Computed values

[r2SCAN] MgLaIrGe2 in I-4m2, (100) surface, 10.4 Å film: surface energy = 1.33 J/m²
[HSE06] MnCoB2 in Pmc2_1, No. 26, (010) facet, 7.9 Å film (remark: doubtful: it includes the strain energy of another functional's geometry): surface energy = 1.21 J/m²
[LDA] Sc3InN4 in Pmmn, No. 59, (001) facet, 12.7 Å film (remark: doubtful: it includes the strain energy of another functional's geometry): surface energy = 2.06 J/m²
[PET-OMat-S (machine-learned potential)] Ta3WMo8 in Immm, No. 71, (001) facet, 9.5 Å film: surface energy = 3.38 J/m²
[HSE06] Ba7Sb4O in C2/m, No. 12, (010) facet, 8.5 Å film: surface energy = 0.44 J/m²
[PBEsol] IrIn2BiO8 in Cmmm, No. 65, (010) facet, 3.5 Å film (remark: not the ground state): surface energy = 0.67 J/m²
[r2SCAN] Ba2CuP2O8 in C2/m, No. 12, (001) facet, 13.2 Å film (remark: not the ground state): surface energy = 0.37 J/m²
[r²SCAN+rVV10] Zr2Ni2GeSb in I-42d, No. 122, (110) facet, 8.4 Å film: surface energy = 1.87 J/m²
[SevenNet-l3i5 (machine-learned potential)] NaF3 in R-3m, (11-20) surface, 5.6 Å film: surface energy = 0.27 J/m²
[PET-MAD-S 1.6 (machine-learned potential)] Sc2Zn2Sn in P4/mbm, No. 127, (100) facet, 13.6 Å film: surface energy = 1.33 J/m²
[r2SCAN] dipotassium polonide in Fm-3m, No. 225, (111) facet, 9.6 Å film: surface energy = 0.15 J/m²
[r2SCAN] SrMn2F6 in P-31m, (10-11) surface, 7.0 Å film: surface energy = 0.47 J/m²
[PBEsol] NiAlP in F-43m, No. 216, (110) facet, 3.8 Å film: surface energy = 1.35 J/m²
[r²SCAN+SOC] ZrAuZn2 in Fm-3m, No. 225, (110) facet, 6.7 Å film: surface energy = 1.29 J/m²
[r2SCAN] Ta5Mn4Fe in P4/mmm, (101) surface, 8.9 Å film: surface energy = 2.85 J/m²
[EAM (force field)] CoCu2Al4 in Cm, No. 8, (010) facet, 4.1 Å film: surface energy = 1.50 J/m²
[MS-PBEl] Cs2LiFeCl6 in Fm-3m, No. 225, (110) facet, 14.1 Å film (remark: not the ground state; doubtful: it includes the strain energy of another functional's geometry): surface energy = 0.08 J/m²
[PET-OMat-S (machine-learned potential)] Fe2CoNi4 in R3m, (11-20) surface, 3.7 Å film: surface energy = 2.36 J/m²
[GAM] Pt4Cu5 in I4/mmm, No. 139, (001) facet, 7.6 Å film (remark: doubtful: it includes the strain energy of another functional's geometry): surface energy = 1.58 J/m²
[PET-OMat-S (machine-learned potential)] Cu2AsSe2S in Cmc2_1, No. 36, (010) facet, 11.0 Å film: surface energy = 0.09 J/m²
[HISS] Rh2Ge in Pnma, No. 62, (100) facet, 8.1 Å film (remark: doubtful: it includes the strain energy of another functional's geometry): surface energy = 2.00 J/m²
[HISS] HfZrC in P3m1, (11-20) surface, 8.2 Å film (remark: doubtful: it includes the strain energy of another functional's geometry): surface energy = 2.55 J/m²
[PBEsol] Cu8Ge in I4/mmm, (100) surface, 7.6 Å film: surface energy = 1.72 J/m²
[SevenNet-0 (machine-learned potential)] BaMgZn2Ga2 in P-3m1, (11-20) surface, 4.4 Å film: surface energy = 0.58 J/m²